First-principles data

r2SCAN run on La₂RhIr₄Ge₃ (lanthanum rhodium iridium germanide) (P-4m2, no. 115) finished: EFG Vzz (La) = 3.26 ×10²¹ V/m², η of the EFG at La = 0.89, modulus of the lanthanum nuclear quadrupole coupling e²Qq/h = 16.2 MHz, highest nuclear quadrupole resonance frequency of lanthanum = 3.18 MHz, EFG Vzz (Rh) = 2.56 ×10²¹ V/m², η of the EFG at Rh = 0.00